DFT results

* trigonal BaCd₂P₂ (space group P-3m1): DFT-PBEsol (remark: doubtful) static relative permittivity 23.0
* ZnIn2SnP4 (space group I-42m): DFT-PBEsol (remark: doubtful) static relative permittivity 14.7
* rhombohedral Ag₃TiF₇ (space group R3m), uniaxially strained by +2% along [11-20]: DFT-PBEsol static relative permittivity 11.4
* orthorhombic HgZn₅Te₆ (space group C222): DFT-PBEsol (remark: doubtful) static relative permittivity 13.1
* trigonal SrBeSbH (space group P3m1): DFT (LDA) static relative permittivity 13.7
* orthorhombic selenium(IV) oxide (space group P2₁2₁2₁): DFT-r2SCAN static relative permittivity 9.5
* SrIn2SnO6 (space group R3), on the lattice of CaIn2SnO6: DFT-r2SCAN static relative permittivity 10.7
* SiGe3N4O2 (space group P1): r2SCAN+D3(BJ)-ATM static relative permittivity 7.3
* Sr3Zn3Bi2AsH3 (space group R3): DFT-PBEsol (remark: doubtful) static relative permittivity 20.1
* trigonal BeZn₂Te₃ (space group P3m1), under 1 GPa pressure: PBEsol+U+D3(BJ)-ATM static relative permittivity 9.9
* monoclinic strontium metavanadate (space group C2/m): DFT-PBEsol static relative permittivity 24.5
* orthorhombic lanthanum scandate (space group Pnma), uniaxially strained by +1.2% along [010]: DFT-r2SCAN static relative permittivity 30.8; vs experiment: unstrained LaScO3 (Pnma): static permittivity = 30 (298 K)
* Mg2Cd4S3Se3 (space group P3m1), +2% biaxial strain in the (0001) plane, other dimensions held: DFT-r2SCAN static relative permittivity 8.9
* triclinic Sc₂BiSb₅S₁₂ (space group P1): DFT-PBEsol static relative permittivity 31.1
* CsCaCl3 (space group P4/mbm): DFT-PBEsol static relative permittivity 11.3
* rhombohedral KAlC₂O₆ (space group R-3): DFT-PBEsol static relative permittivity 6.1
* CaZrPbO5 (space group P-1), +2.4% uniaxial strain along [100], other dimensions held: DFT-r2SCAN static relative permittivity 43.4
* rhombohedral MgZn₃STe₃ (space group R3m): r2SCAN+D3(BJ)-ATM static relative permittivity 9.5
* SrH4O2Br2 (space group C2/m): DFT-PBEsol static relative permittivity 4.4
* rhombohedral NaScAg₂Cl₆ (space group R3), under biaxial strain of -0.75% in the (0001) plane: DFT-r2SCAN static relative permittivity 8.8
* trigonal CaGeSeO₆ (space group P312): DFT-r2SCAN static relative permittivity 9.8
* rhombohedral La₄Ti₃O₁₂ (space group R-3): DFT-PBEsol static relative permittivity 58.2
* tetragonal Ba₂InO₃F (space group P4/nmm), under biaxial strain of -1% in the (001) plane: DFT-r2SCAN static relative permittivity 18.7
* tetragonal SrAg₂O₂ (space group I4₁/amd): r2SCAN+D4 static relative permittivity 22.2
* Ga4CO4 (space group Cmc21): DFT-r2SCAN static relative permittivity 7.3
* monoclinic LiClF₂ (space group C2/m): DFT-PBEsol static relative permittivity 19.5
* cubic lithia (space group Fm-3m): DFT-r2SCAN static relative permittivity 7.0; vs experiment: static permittivity = 8.8 (polycrystal, 298 K)
* B-Ta2O5 (space group C2/c): DFT-r2SCAN static relative permittivity 32.1; vs experiment: Ta2O5 (β): static permittivity = 24 (292 K, at 1 kHz)
* monoclinic Cs₅K₃S₂Se₂ (space group Cm): DFT-r2SCAN static relative permittivity 6.7
* rhombohedral Cd₄MgS₅ (space group R3m): DFT-PBEsol (remark: doubtful) static relative permittivity 9.1
* rhombohedral LiIBr₂ (space group R-3m): DFT-PBEsol (remark: doubtful) static relative permittivity 12.3
* rhombohedral rubidium dibromoiodide (space group R-3m), same cell size and shape as KIBr₂: DFT-PBEsol static relative permittivity 5.2